Simulation summary

Within GGA-PBE, a (11-20)-oriented ZrTaN2 surface (P-6m2) (7.7 Å thin film) is found to have a mean nearest-neighbour (NN) spacing of 2.123 Å, a height difference between the highest and lowest nuclei in the film of 6.172 Å and a separation of the closest pair of atoms of 2.010 Å.
The (11-20) surface of C7Si (P3m1) (5.3 Å film) was studied in non-SCC DFTB+LJ (tight binding), where its calculated minimum direct band gap equals 0.570 eV.
Within PBE+D3(BJ), a (10-10)-oriented AuCu3Sn4 surface (P-3m1) (3.7 Å thin film) (remark: doubtful: it includes the strain energy of another functional's geometry) is found to have an E_surf of 0.94 J m-2.
Within SCAN, ZrPtGe2 (Pmn21) is found to have a N(E) within ~0.2 eV of E_F of 0.390 states/eV per atom.
Within PBE+D3, BiSbSTe2 (C2/m) is found to have a wavenumber of the lowest-lying optical phonon at the Brillouin zone centre (negative if imaginary) of 41.45 cm^-1.
a (110)-oriented beta-Ga2O3 surface (C2/m) (6.0 Å thin film) was studied in GGA-PBEsol (remark: doubtful: the cells may differ in a second way, such as a distortion that only some of them made, so their differences needn't come from the stated change), where its E_vac − E_VBM equals 7.31 eV.
Within GGA-PBEsol, a (0001)-oriented Mn3Ge surface (P63/mmc) (4.1 Å thin film) is found to have a net magnetic moment μ of 0.67 μ_B/atom.
Within HSE06@PBE, a sheet of Hf2ZrSe6 (C2/m) (2 layers) is found to have a calculated energy gap of 1.13 eV.
Ni2Cu3 (C2/m) was studied in DFT-LDA, where its cell volume per atom equals 10.6 Å^3/atom.
Within GGA-PBEsol, a (110)-oriented Zn2SiO4 surface (I-42d) (9.9 Å thin film) is found to have an electron affinity χ of 5.51 eV.
Within PET-MAD-S 1.6 (machine-learned potential), a (100)-oriented AgCuPdSn surface (Pmn21) (4.5 Å thin film) is found to have an E_surf of 0.93 J m-2.
Within MEAM (force field), the (110) surface of Ni (Fm-3m) (14.7 Å film) is found to have an E_surf of 2.03 J m-2. Measurements on Ni (Fm-3m) find a mean surface energy of 1.94 J/m² (at melting point, in vacuum, zero creep).
The Se_P defect in MgCdPCl (I212121) (on 1 of 8 sublattice sites) was studied in GGA-PBE (remark: doubtful), where its calculated width of the largest electronic gap close to E_F equals 1.292 eV.
Within GGA-PBE, the Cd_Ga defect (next to 4 N) in Ga4N2PAs (P3m1) (with 25% cadmium) is found to have a N(E) within ~0.4 eV of E_F of 0.240 states/eV per atom.
a (110)-oriented LaIrP surface (I41md) (4.4 Å thin film) was studied in r²SCAN (remark: doubtful: it includes the strain energy of another functional's geometry), where its E_surf equals 1.13 J m-2.
Within DFT-LDA, Sn2Si7Ge (Cm) (remark: doubtful: it includes the strain energy of another functional's geometry) is found to have an enthalpy of mixing ΔH_mix from the C2/m end members SnGe4 and SnSi4 of 6.176 meV atom⁻¹.
a (100)-oriented matlockite-type SrFBr surface (4.2 Å thin film) was studied in r²SCAN, where its mean nearest-neighbour (NN) spacing equals 2.648 Å, its height difference between the highest and lowest nuclei in the film equals 3.415 Å and its separation of the closest pair of atoms equals 2.429 Å.
Within r²SCAN, the (110) surface of SC16 GaAs (Pa-3) (9.7 Å film) is found to have a calculated minimum direct band gap of 0.650 eV. In experiments on bulk GaAs (F-43m), the band gap is 1.42 eV (300 K).
Within GGA-PBEsol, FeCoNi (I4mm) is found to have a formation energy from the elements of 0.01 eV atom⁻¹.
Within GGA-PBE, a (110)-oriented CsCl-type NiAl surface (8.2 Å thin film) is found to have a N(E) within ~0.2 eV of E_F of 0.512 states/eV per atom.
ZrSnS2Se2 (Pm) was studied in rev-vdW-DF2, where its wavenumber of the lowest-lying optical phonon at the Brillouin zone centre (negative if imaginary) equals 36.91 cm^-1.
The neutral Se_Te defect in a sheet of Al2TeSe (supercell of 36 atoms) was studied in GGA-PBEsol (remark: doubtful), where its electron affinity χ equals 3.75 eV.
CrGaO3 (R3c) was studied in r²SCAN, where its formation energy from the elements equals -2.25 eV atom⁻¹.
The (110) surface of Rb2KScH6 (Fm-3m) (6.5 Å film) was studied in GGA-PBE, where its E_vac − E_VBM equals 4.41 eV.